r2SCAN predicts that La2Pd4Ge3P (P-4m2) has a mean Bader charge (La) of 1.62 e, a mean Bader charge (Pd) of -0.63 e, a mean Bader charge (Ge) of -0.06 e and a mean Bader charge (P) of -0.53 e. r2SCAN gives ZnIr3Y2Si4 (#115) a mean Bader charge (Y) of 1.79 e, a mean Bader charge (Ir) of -2.30 e, a mean Bader charge (Zn) of 0.17 e and a mean Bader charge (Si) of 0.79 e. r2SCAN predicts that Ca2AlGe3 (Pnma) has a mean Bader charge (Ca) of 1.39 e, a mean Bader charge (Al) of 1.57 e and a mean Bader charge (Ge) of -1.45 e. r2SCAN+rVV10 predicts that AuHgRbS2 (#13) has a mean Bader charge (Rb) of 0.83 e, a mean Bader charge (Hg) of 0.55 e, a mean Bader charge (Au) of 0.01 e and a mean Bader charge (S) of -0.70 e. r2SCAN gives La3MnC3 (Cmcm) a mean Bader charge (La) of 1.47 e, a mean Bader charge (Mn) of 0.55 e and a mean Bader charge (C) of -1.66 e. r2SCAN+rVV10 predicts that SnIn2I8 (#12) has a mean Bader charge (In) of 1.14 e, a mean Bader charge (Sn) of 0.98 e and a mean Bader charge (I) of -0.41 e. r2SCAN predicts that Pt2RhW2 (#12) has a mean Bader charge (W) of 0.81 e, a mean Bader charge (Rh) of -0.36 e and a mean Bader charge (Pt) of -0.63 e. r2SCAN+U+rVV10 predicts that FeMnBr4 (#12) has a mean Bader charge (Mn) of 1.35 e, a mean Bader charge (Fe) of 1.25 e and a mean Bader charge (Br) of -0.65 e. r2SCAN gives Mn3Mo2Si (#194) a mean Bader charge (Mo) of 0.30 e, a mean Bader charge (Mn) of 0.01 e and a mean Bader charge (Si) of -0.63 e. r2SCAN+rVV10 gives ZrAgNaTe3 (#11) a mean Bader charge (Na) of 0.86 e, a mean Bader charge (Ag) of -0.01 e, a mean Bader charge (Zr) of 1.80 e and a mean Bader charge (Te) of -0.89 e. r2SCAN+rVV10 gives Bi4MgBa2Li3 (#115) a mean Bader charge (Li) of 0.86 e, a mean Bader charge (Ba) of 1.27 e, a mean Bader charge (Mg) of 1.48 e and a mean Bader charge (Bi) of -1.65 e. r2SCAN gives PtBaGeSi2 (#107) a mean Bader charge (Ba) of 1.25 e, a mean Bader charge (Pt) of -1.54 e, a mean Bader charge (Ge) of -0.39 e and a mean Bader charge (Si) of 0.34 e. r2SCAN predicts that Zr2TiNi2 (P4/mbm) has a mean Bader charge (Zr) of 1.30 e, a mean Bader charge (Ti) of 0.73 e and a mean Bader charge (Ni) of -1.66 e. r2SCAN+U predicts that V3TiO8 (#1) has a mean Bader charge (Ti) of 2.35 e, a mean Bader charge (V) of 2.21 e and a mean Bader charge (O) of -1.12 e. r2SCAN predicts that Ra2PoO4 (I4/mmm) has a mean Bader charge (Ra) of 1.59 e, a mean Bader charge (Po) of 2.31 e and a mean Bader charge (O) of -1.37 e. r2SCAN predicts that In4Y (#74) has a mean Bader charge (Y) of 1.50 e and a mean Bader charge (In) of -0.37 e.